Computed values

PBEsol gives Cu2AgPt9 in No. 123 a N(E) within ~0.4 eV of EF of 0.851 states/eV per atom. r2SCAN gives V_{Ca}^{×} in Rh2YCa in No. 123 (32-atom cell) a N(E) within ~0.4 eV of EF of 0.459 states/eV per atom. PBEsol predicts that Fe_{Sr}^{×} in cubic perovskite FeSrO3 (35-atom cell) has a N(E) within ~0.4 eV of EF of 0.336 states/eV per atom, a degree of spin polarisation around EF of -45.09 %, a total spin moment ms of the cell of 27.69 Bohr magnetons and a largest atomic spin magnetic moment of 3.651 Bohr magnetons. LDA gives the TlNa2PS4(100) surface in No. 121 (10.6 Å film) (remark: doubtful: it includes the strain energy of another functional's geometry) a surface energy σ of 0.37 J/m². HSE06 gives Ta7NbN6 in C2/m a calculated band gap of 0.00 eV. HSE06 predicts that Si substituting for Sb in Zn2Sn2P3Sb in C2 (1 in 4) (remark: doubtful: it includes the strain energy of another functional's geometry) has a substitutional energy of 1.40 eV. SOGGA11 gives Pt6RhCo2Sc3 in No. 12 a cell volume per atom of 15.4 Å^3/atom. r2SCAN gives C_{i}^{×} in Ga7Ag in No. 225 (32-atom cell) a N(E) within ~0.4 eV of EF of 0.361 states/eV per atom. r2SCAN+rVV10 predicts that the (11-20) surface of CaZnGe in P63/mmc (4.2 Å film) has an E_vac − EF of 3.29 eV. Experimentally, AlFe3 (Fm-3m) has an ordered moment of 1.46 μB (D03, for Fe, 298 K, A site, neutron diffraction). PBEsol predicts that D03 AlFe3 has a N(E) within ~0.4 eV of EF of 1.039 states/eV per atom, a degree of spin polarisation around EF of -21.04 % and a largest atomic spin magnetic moment of 2.307 Bohr magnetons. PBEsol predicts that the (100) surface of WRhPt in I4mm (11.0 Å film) has a surface energy σ of 3.03 J/m². PBEsol+DMFT gives RhTa4 in No. 87 a largest long-lived d-shell local moment in the paramagnetic state of 0.030 Bohr magnetons, an instantaneous d-shell moment (maximum over sites) of 1.272 Bohr magnetons and a quasiparticle mass enhancement of 1.018. HSE06 predicts that CoYSi in No. 129 has a N(E) within ~0.4 eV of EF of 0.389 states/eV per atom. MACE-MPA-0 (machine-learned potential) predicts that the SnNiLa3(10-10) surface in No. 194 (6.4 Å film) has a surface energy σ of 0.46 J/m². r2SCAN gives the (110) surface of Mg2AuAg in Fm-3m (9.2 Å film) (remark: doubtful) an E_vac − EF of 4.03 eV. r2SCAN gives In_{Pd} in NiPd2Pt2Co3 in No. 115 (1 in 8) a N(E) within ~0.4 eV of EF of 0.830 states/eV per atom, a degree of spin polarisation around EF of -65.90 %, a total spin moment ms of the cell of 33.1 Bohr magnetons and a largest atomic spin magnetic moment of 2.202 Bohr magnetons. PBEsol predicts that CuAg3Co3 in No. 160 has a cell parameter a of 2.667 angstrom and a c of 45.65 angstrom. HSE06 gives Zn substituting for Al (next to 8 Al and 4 Rh) in Rh2Al5 in P63/mmc (1 in 20) (remark: doubtful: it includes the strain energy of another functional's geometry) a substitutional energy of 0.63 eV. r2SCAN predicts that Sn5Se7 in No. 12 has a formation energy from the elements of -0.41 eV per atom. r2SCAN gives P_{S} in KHS in No. 63 (1 in 8) a calculated widest gap in the density of states around EF of 1.952 eV and a calculated energy separation between the highest filled and lowest empty states of 0.859 eV. r2SCAN-L predicts that a sheet of Hf2S3Te in C2/m (2 layers) has a conduction band minimum below the vacuum level of 4.84 eV. PET-OMat-S (machine-learned potential) gives Pb_{In} (12-fold site) in In7Pt2Ca in No. 69 (1 in 21) a substitutional energy of 0.21 eV. MACE-MPA-0 (machine-learned potential) gives MgPtIn4 in I4/mcm (remark: without LO-TO splitting) a maximum zone-center phonon frequency (no LO-TO splitting) of 261 1/cm. PBEsol gives WMg2SrN4 in No. 31 a calculated widest gap in the density of states around EF of 2.759 eV and a calculated energy separation between the highest filled and lowest empty states of 2.759 eV. sX-LDA predicts that the rocksalt BaPo(110) surface (5.0 Å film) has a calculated minimum direct band gap of 2.253 eV. BEEF-vdW gives Ga substituting for Zn in BaMgZn2Al2 in P-3m1 (1 in 8) a substitutional energy of -0.20 eV. PBEsol gives Mn_{V} in Ru3V2 in No. 139 (1 in 10) a substitutional energy of 0.66 eV. PBEsol predicts that Zr_{Nb} (site 3 of 3) in Nb5Ta7 in No. 65 (1 in 10) has a N(E) within ~0.4 eV of EF of 1.367 states/eV per atom. SG4 predicts that the InPd7(100) surface in No. 139 (9.8 Å film) has a N(E) within ~0.2 eV of EF of 1.352 states/eV per atom. PBEsol predicts that the AlNi5(10-10) surface in No. 189 (14.9 Å film) has an E_vac − EF of 4.70 eV. r2SCAN predicts that In2Pd4Mg3 in No. 164 has a cell parameter a of 4.527 angstrom and a c of 8.616 angstrom. rev-vdW-DF2 predicts that Mo substituting for Nb (next to 2 As and 4 P) in TaNbAsP in P1 (1 in 12) (remark: doubtful: it includes the strain energy of another functional's geometry) has a substitutional energy of 1.00 eV.